DFT results

| formula | space group | case | method | remark | result |
|---|---|---|---|---|---|
| NiAl | Pm-3m | vacancy-assisted Li migration, at a Ni lattice site with a paired Ni vacancy, rich limits bounded by the pure elements or by spontaneously forming vacancies, no competing compounds included | r2SCAN meta-GGA | this method missed its lab check; an upper bound; diffusion in real samples may be far faster | activation energy of diffusion with equilibrium vacancies (Ni-rich) 3.87 eV; activation energy of diffusion with equilibrium vacancies (Al-rich) 2.81 eV |
| TaC | Fm-3m | Si migration by the vacancy mechanism, on C's site, paired with a vacancy of C, rich limits set by the pure elements or spontaneous vacancies, ignoring other compounds | RPBE on r2SCAN geometries | the same calculation in r2SCAN missed its lab check; diffusion in real samples may be far faster | activation energy of diffusion with equilibrium vacancies (Ta-rich) 2.99 eV; activation energy of diffusion with equilibrium vacancies (C-rich) 3.40 eV |
| Ti<sub>2</sub>N | P4<sub>2</sub>/mnm | vacancy-assisted Mo migration, at a Ti lattice site with a paired Ti vacancy, rich limits bounded by the pure elements or by spontaneously forming vacancies, no competing compounds included | r2SCAN meta-GGA | this method missed its lab check; diffusion in real samples may be far faster | activation energy of diffusion with equilibrium vacancies (Ti-rich) 6.88 eV; activation energy of diffusion with equilibrium vacancies (N-rich) 4.68 eV |
| MoP | P-6m2 | Mo vacancy (V<sub>Mo</sub>) diffusion, self-diffusion, chemical potentials bounded by the elemental phases or spontaneous vacancy formation, competing compounds not considered | RPBE on r2SCAN geometries | the same calculation in r2SCAN missed its lab check; a structure wasn't relaxed in its final electronic state; a saddle isn't fully relaxed; diffusion in real samples may be far faster | activation energy of diffusion with equilibrium vacancies (Mo-rich) 5.91 eV; activation energy of diffusion with equilibrium vacancies (P-rich) 4.66 eV |
| CoSi<sub>2</sub> | Fm-3m | vacancy-assisted Cu migration, at a Co lattice site with a paired Co vacancy, rich limits bounded by the pure elements or by spontaneously forming vacancies, no competing compounds included | r2SCAN meta-GGA | this method missed its lab check; an upper bound; diffusion in real samples may be far faster | activation energy of diffusion with equilibrium vacancies (Co-rich) 4.79 eV; activation energy of diffusion with equilibrium vacancies (Si-rich) 3.56 eV |
| RuAl | Pm-3m | vacancy-assisted Li migration, at an Al lattice site with a paired Al vacancy, rich limits bounded by the pure elements or by spontaneously forming vacancies, no competing compounds included | PBEsol on r2SCAN geometries | the same calculation in r2SCAN missed its lab check; a structure wasn't relaxed in its final electronic state; an upper bound; the vacancy wasn't relaxed in its final electronic state; diffusion in real samples may be far faster | activation energy of diffusion with equilibrium vacancies (Ru-rich) 5.46 eV; activation energy of diffusion with equilibrium vacancies (Al-rich) 6.71 eV |
| Ti<sub>2</sub>CN | I4<sub>1</sub>/amd | vacancy-assisted W migration, atomically ordered alloy, impurity substituting for titanium and paired with a vacant titanium site | RPBE on r2SCAN geometries | the same calculation in r2SCAN missed its lab check; diffusion in real samples may be far faster | activation energy of diffusion with equilibrium vacancies (against bulk Ti) 9.35 eV |
| TiN | Fm-3m | vacancy-assisted Co migration, at a Ti lattice site with a paired Ti vacancy, rich limits bounded by the pure elements or by spontaneously forming vacancies, no competing compounds included | PBEsol on r2SCAN geometries | the same calculation in r2SCAN missed its lab check; diffusion in real samples may be far faster | activation energy of diffusion with equilibrium vacancies (Ti-rich) 5.61 eV; activation energy of diffusion with equilibrium vacancies (N-rich) 3.07 eV |
| NbN | P-6m2 | Al migration by the vacancy mechanism, on Nb's site, paired with a vacancy of Nb, rich limits set by the pure elements or spontaneous vacancies, ignoring other compounds | RPBE on r2SCAN geometries | the same calculation in r2SCAN missed its lab check; diffusion in real samples may be far faster | activation energy of diffusion with equilibrium vacancies (Nb-rich) 5.13 eV; activation energy of diffusion with equilibrium vacancies (N-rich) 3.22 eV |
| Ir | Fm-3m | Hf migration by the vacancy mechanism, on Ir's site, paired with a vacancy of Ir | optB86b-vdW on r2SCAN geometries | the same calculation in r2SCAN missed its lab check on differences between solutes | activation energy of diffusion with equilibrium vacancies 4.21 eV; activation energy of diffusion at a fixed vacancy concentration 2.46 eV |
| HfN | Fm-3m | vacancy-assisted Au migration, at a N lattice site with a paired N vacancy, rich limits bounded by the pure elements or by spontaneously forming vacancies, no competing compounds included | optB86b-vdW on r2SCAN geometries | the same calculation in r2SCAN missed its lab check; diffusion in real samples may be far faster | activation energy of diffusion with equilibrium vacancies (Hf-rich) 3.26 eV; activation energy of diffusion with equilibrium vacancies (N-rich) 4.92 eV |
| Re | P6<sub>3</sub>/mmc | vacancy-assisted Cu migration, Re-site substitutional–vacancy pair, vacancy also on the Re site | r2SCAN meta-GGA | this method missed its lab check on differences between solutes | activation energy of diffusion with equilibrium vacancies 4.92 eV; activation energy of diffusion at a fixed vacancy concentration 1.67 eV |